DFT results

1. cubic ZrMnIrGe [F-43m]: r²SCAN cell volume per atom 15 A^3/atom
2. monoclinic YScNb3C4 [Cm], -2.4% (001) biaxial strain: PET-OMAD-S (machine-learned potential) cell volume per atom 13 A^3/atom
3. orthorhombic ScAgZn6 [Amm2]: r²SCAN cell volume per atom 16 A^3/atom
4. tetragonal Ti2Rh [I4/mmm], uniaxially strained by -1.5% along [001]: r²SCAN cell volume per atom 15 A^3/atom